DFT results

* tetragonal Os$_2$PuGe$_2$ (space group #139): r²SCAN net spin moment 1.1 μB per atom
* rhombohedral Zn$_3$Cd$_2$S$_4$Te (space group #160): PET-OMAD-S (machine-learned potential) second-order elastic constant C$_{44}$ 15.35 GPa, Poisson's ratio ν$_H$ in the Hill approximation 0.350, polycrystalline P-wave velocity 4.213 km s⁻¹, aggregate shear-wave velocity V$_S$ 2.026 km s⁻¹, Debye characteristic temperature from elastic data 238.9 K
* trigonal Sn$_4$S$_5$Se$_2$Te (space group #156), uniaxial strain ε = -2.25% along [11$\bar{2}$0]: SOGGA N(E) within ~0.4 eV of E$_F$ 0.163 states/eV per atom
* rhombohedral PbB$_2$ZrO$_6$ (space group #148): PBEsol calculated min. direct gap 4.067 eV
* monoclinic TiMn$_2$S$_4$ (space group #8), (001) biaxial strain, ε = -0.8%: r²SCAN mean atomic volume 18 Å^3/atom
* InAl5P6 (space group C222), -2.25% biaxial strain in the (001) plane: PET-MAD-S 1.6+D3(BJ) (machine-learned potential) mean atomic volume 21 Å^3/atom
* orthorhombic Ni$_5$Co$_6$Ir (space group #65), uniaxial strain ε = +3% along [001]: PET-OMat-S (machine-learned potential) strain energy per atom 5.679 meV per atom, longitudinal stress in uniaxial tension (+) or compression (−) 5.560 GPa
* tetragonal Zn$_5$NiTi$_2$ (space group #139), (110) biaxial strain, ε = -0.5%: r²SCAN+rVV10 mean atomic volume 14 Å^3/atom
* hexagonal LiNaB$_2$C$_2$ (space group #187), +3% uniaxial deformation along [0001], cell otherwise fixed: PBEsol strain energy per atom 4.473 meV per atom, longitudinal stress in uniaxial tension (+) or compression (−) 5.761 GPa
* monoclinic Sc$_4$GeAsTe$_2$ (space group #10): HSE06 bulk elastic modulus 77 GPa
* tetragonal Pt$_4$Zr$_3$As$_4$ (space group #121), lattice parameters set to Zr$_3$Pt$_4$Sb$_4$ values: r²SCAN (remark: doubtful) harmonic average of the effective mass of holes over crystal directions 0.236 mₑ
* tetragonal Cd$_6$ZnBa (space group #123), (110) biaxial strain, ε = -1%: HSE06 N(E) within ~0.2 eV of E$_F$ 0.435 states/eV per atom, strain energy per atom 1.354 meV per atom, avg. in-plane stress (+ = tension) -0.736 GPa
* monoclinic PdCo$_3$Te$_8$ (space group #12), +1.6% uniaxial deformation along [010], cell otherwise fixed: PBEsol calculated bandgap energy 0.0 eV
* monoclinic FeLaC$_2$ (space group #9): PBEsol mean atomic volume 13 Å^3/atom
* monoclinic Ga$_2$NiMnSr (space group #5): r²SCAN (remark: doubtful: it includes the strain energy of another functional's geometry) formation enthalpy -0.3 eV/atom
* RuGe4 (space group P3121): r²SCAN polycrystalline shear modulus in the Voigt-Reuss-Hill approximation 43.62 GPa, Young's modulus (Voigt–Reuss–Hill average) 115.6 GPa, second-order elastic constant C$_{11}$ 151.2 GPa, second-order elastic constant C$_{12}$ 90.57 GPa, second-order elastic constant C$_{13}$ 76.49 GPa, second-order elastic constant C$_{33}$ 209.6 GPa
* monoclinic MnGeSe$_4$ (space group #12): MS0 N(E) within ~0.2 eV of E$_F$ 0.227 states/eV per atom, spin polarisation in the vicinity of the Fermi level 10.28 %, maximum site-projected spin moment 3.059 Bohr magnetons
* orthorhombic CrFCl$_2$ (space group #71), (001) biaxial strain, ε = +2%: rev-vdW-DF2 maximum site-projected spin moment 2.839 Bohr magnetons, strain energy per atom 6.984 meV per atom, avg. in-plane stress (+ = tension) 3.113 GPa
* monoclinic Ga$_6$PAs$_5$ (space group #8), (010) biaxial strain, ε = -3%: r²SCAN unit cell dimension a 6.687 Å, lattice constant b 12.16 Å, c 6.686 Å, crystal density 5.339 g/cm^3, mean distance to the closest neighbouring atom 2.372 Å, distance from phosphorus to the closest atom in its first coordination shell 2.330 Å
* monoclinic Pt$_3$SnS$_8$ (space group #12), (100) biaxial strain, ε = -1.2%: HSE06 calculated bandgap energy 1.6 eV
* tetragonal CuIrCoTi (space group #93), lattice parameters set to TiCoIrAl values: PBEsol calculated bandgap energy 0.0 eV
* orthorhombic MoNbB$_2$ (space group #38): HSE06 (remark: doubtful: it includes the strain energy of another functional's geometry) formation enthalpy -0.8 eV/atom
* rhombohedral ZnSn$_2$Pb$_2$S$_5$ (space group #160): PBEsol calculated bandgap energy 0.0 eV
* rhombohedral Sc$_2$AsSb (space group #166): PBEsol N(E) within ~0.2 eV of E$_F$ 0.199 states/eV per atom, average electron speed at the Fermi level 6.664 10⁵ m/s